Calculated properties

PET-MAD-S 1.6 (machine-learned potential) gives the V_Y× defect (next to 3 Si and 3 Te) in rhombohedral Y₈Si₃Te₄Se [No. 166] (supercell size: 32 atoms, reference: pure elements) a defect formation enthalpy ΔHf of 3.99 eV.
DFT (r2SCAN) gives the V_Ba× defect (4-fold site) in monoclinic BaSn₂O₃ [No. 5] (supercell size: 36 atoms, reference: pure elements) a defect formation enthalpy ΔHf of 7.17 eV.
MACE-MPA-0 (machine-learned potential) predicts that the Al_Y× defect in orthorhombic YGa₂AlN₄ [No. 25] (supercell size: 32 atoms, reference: pure elements) has a defect formation enthalpy ΔHf of -0.15 eV.
DFT (r2SCAN) predicts that the Liᵢ× defect in cubic Ba₂ZrTiO₆ [No. 225] (supercell size: 40 atoms, reference: pure elements) has a defect formation enthalpy ΔHf of 1.20 eV.
rev-vdW-DF2 predicts that the V_Hf× defect (site 2 of 4) in trigonal Hf₄ZrS₉Se [No. 156] (supercell size: 60 atoms, reference: pure elements) (remark: doubtful: it includes the strain energy of another functional's geometry) has a defect formation enthalpy ΔHf of 6.25 eV.
MS-B86bl gives the V_Ti× defect (site 2 of 4) in tetragonal Ti₉InAl₂ [No. 123] (supercell size: 24 atoms, reference: pure elements) (remark: doubtful: it includes the strain energy of another functional's geometry) a defect formation enthalpy ΔHf of 2.28 eV.
MS0 predicts that a neutral Au-on-In antisite (site 1 of 2) in Zr4AuIn3 [P4/mmm] (32-atom cell, from the pure elements) (remark: doubtful: it includes the strain energy of another functional's geometry) has a defect formation enthalpy ΔHf of -0.25 eV.
SevenNet-l3i5 (machine-learned potential) gives the Srᵢ× defect in hexagonal Sr₃RhN₃ [No. 176] (supercell size: 28 atoms, reference: pure elements) (remark: doubtful) a defect formation enthalpy ΔHf of 1.56 eV.
hybrid DFT (HSE06) predicts that the V_Hf× defect (site 3 of 3) in rhombohedral Hf₆TiC₇ [No. 166] (supercell size: 42 atoms, reference: pure elements) (remark: doubtful: it includes the strain energy of another functional's geometry) has a defect formation enthalpy ΔHf of 11.04 eV.
DFT (PBEsol) gives the Sb_As× defect (next to 1 Al and 3 Ga) in trigonal Ga₂Al₂As₃Sb [No. 156] (supercell size: 32 atoms, reference: pure elements) a defect formation enthalpy ΔHf of 0.54 eV.
DFT (PBEsol) gives the Hᵢ× defect in alpha-manganese sesquioxide [No. 206] (supercell of 40 atoms, under oxygen-rich conditions) a defect formation enthalpy ΔHf of 1.44 eV.
DFT (PBEsol) predicts that the Hᵢ× defect in tetragonal ThIrSi₃ [No. 107] (supercell size: 25 atoms, reference: pure elements) has a defect formation enthalpy ΔHf of 0.71 eV.